Simulation summary

formula	space group	system	theory	remark	result	measured
KH2I	P21/m, monoclinic	-	rVV10	-	mean electron effective mass 0.46 electron masses	-
scandium hafnium oxide Sc2Hf2O7	C2/m, monoclinic	-	HSE	-	theoretical band gap 6.15 eV	-
ZnY2GeN4	I-4, tetragonal	keeping the Sc2ZnGeN4 lattice	GGA-PBEsol	-	theoretical band gap 2.38 eV	-
Mg2Al2Te4Se	P-3m1	-1% uniaxial strain along [1-100]	PET-OMAD-S+D3(BJ) (machine-learned potential)	-	lowest optical phonon at the zone centre (negative if imaginary) 29.23 cm⁻¹	-
zinc-blende GaSb	F-43m	-	PBE0	-	theoretical band gap 1.45 eV	band gap = 0.7 eV (ZnS type, 298 K)
rubidium rhodium hydride Rb3RhH6	Fm-3m, cubic	under uniaxial strain of -2.4% in the [110] direction, other dimensions fixed	GGA-PBEsol	without LO-TO splitting	highest zone-center phonon frequency 1964 cm⁻¹	-
intermetallic LaZn2	P6/mmm, hexagonal	-	WC	-	density of states within about 0.4 eV of the Fermi level 0.939 states/eV per atom	-
Ga5InP5Sb	P3m1, trigonal	under biaxial strain of +2.4% in the (0001) plane, other dimensions fixed	GGA-PBEsol	without LO-TO splitting	highest zone-center phonon frequency 355 cm⁻¹	-
GaIn4PAs4	R3m, rhombohedral	under biaxial strain of +4.5% in the (0001) plane, other dimensions fixed	r²SCAN	doubtful: the gap is so narrow that the bands may be crossed or inverted	theoretical band gap 0.09 eV	-
Co4Si3Ge5	P-43m, cubic	-	optB88-vdW	doubtful: it includes the strain energy of another functional's geometry	formation energy -0.09 eV per atom	-
magnesium mercury zinc telluride MgHgZnTe3	P2, monoclinic	-	r2SCANh	-	theoretical band gap 0.95 eV	-
titanium molybdenum ruthenium nitride TiMo2RuN2	Imm2, orthorhombic	-	SevenNet-0 (machine-learned potential)	-	lowest optical phonon at the zone centre (negative if imaginary) 52.93 cm⁻¹	-